According to HSE06, MgLaPt<sub>2</sub>Al<sub>2</sub> [P-3m1] has a ΔE<sub>f</sub> of -1.07 eV/atom.